First-principles data

Ca2PH (space group R-3m, no. 166), (0001) slab
functional: r²SCAN
surface energy: 0.37 J/m2

NdFe6Ga6 (space group Immm, no. 71), (001) slab
functional: r²SCAN
surface energy: 1.55 J/m2

Sr4Hf3O10 (space group Cmce)
functional: r2SCANh
net magnetic moment: 0.00 μB/atom

FeScW2O8 (space group P-1, no. 2)
functional: r2SCAN+U
formation energy: -2.46 eV/atom

Ag2CuNbTe4 (space group P-42m, no. 111)
functional: r2SCAN+rVV10
calculated least direct gap: 1.54 eV

cubic perovskite CsSnCl3, (111) slab
functional: r2SCAN+rVV10
surface energy: 0.21 J/m2

Rb3AuPb4 (space group Pmmn, no. 59)
functional: HSE06
calculated least direct gap: 0.88 eV
calculated band gap with spin-orbit coupling: 0.72 eV

Fe13Si3 (space group Pm-3m)
functional: r²SCAN
shear modulus: 47 GPa
Young's modulus: 130 GPa

Al2TeS2 (space group Cc, no. 9)
functional: r²SCAN
calculated band gap: 1.96 eV

AgCu2PSe4 (space group I-42m, no. 121)
functional: HSE06
calculated least direct gap: 1.25 eV
calculated band gap with spin-orbit coupling: 1.21 eV

YAlC (space group Cmcm)
functional: optB86b-vdW
formation energy: -0.51 eV/atom

SrRu2B2 (space group I4/mmm, no. 139)
functional: r²SCAN
formation energy: -0.41 eV/atom